[PET-MAD-S 1.6 (machine-learned potential)] Pb2SeSrTe2 (#71): compression modulus = 42 GPa
[PET-MAD-S 1.6 (machine-learned potential)] Cd2S3Se3Zn4 (#8): compression modulus = 62 GPa